First-principles data

Au6Zn5 intermetallic in No. 71 / DFT (r2SCAN) / formation enthalpy: -0.20 eV atom⁻¹
AlNbVO6 in P42nm / r²SCAN+U / number of 2p electrons per oxygen atom in filled states: 4.9 / centre of gravity of the occupied O 2p states with respect to the top of the valence band: -3.37 eV
CsNa3TiO4 in P-1 / r²SCAN shifted to the HSE06 gap / direct optical absorption onset E_onset at 1 μm⁻¹: 5.83 eV / calculated onset–gap separation (E_onset − E_gap): 0.70 eV / direct optical absorption onset E_onset at 10 μm⁻¹: 6.29 eV / optical absorption coefficient for vertical transitions at a wavelength of 589 nm: 0.00 per μm / η_max of an ideal 0.5 μm thick solar cell (direct transitions only): 0.0 %
Sr3C3Te in No. 187 / DFT (r2SCAN) / E_hull: 87 meV atom⁻¹ / cohesive energy: 4.98 eV atom⁻¹ / ρ: 4.17 g/cc / SOC-corrected formation energy: -0.617 eV atom⁻¹
sodium silver bismuth bromide NaAgBiBr5 in No. 15 / r²SCAN+rVV10 / closest Ag–Br contact distance: 2.66 angstrom / closest Na–Br contact distance: 2.81 angstrom / closest Bi–Br contact distance: 2.85 angstrom
Ta5Rh intermetallic in No. 12 / DFT (r2SCAN) (remark: metallic, and in good metals electrons carry most of the heat) / ratio of bulk modulus to shear modulus: 2.56 / longitudinal wave velocity: 4.57 km/s / speed of sound (transverse waves): 2.32 km/s / mean sound velocity v_m: 2.60 km/s / θ_D: 299 K / amorphous limit of the lattice thermal conductivity: 0.77 W m⁻¹ K⁻¹
lanthanum silver silicide LaAgSi in No. 71 / DFT (r2SCAN) / bare Drude plasma energy: 1.75 eV / lowest bare plasma energy over all polarisations: 1.44 eV / lowest plasmon energy: 12.73 eV / solar absorptance at zero transmittance: 50 % / luminous transmittance T_lum for a 10 nm thin film: 28 % / hyperbolic bandwidth: 0.00 eV
thallium mercury neptunium bromide Tl2HgNpBr6 in No. 146 / r²SCAN+U / Bader partial charge averaged over Tl sites: 0.72 e / Bader partial charge averaged over Hg sites: 0.03 e / Bader partial charge averaged over Np sites: 2.17 e / Bader partial charge averaged over Br sites: -0.61 e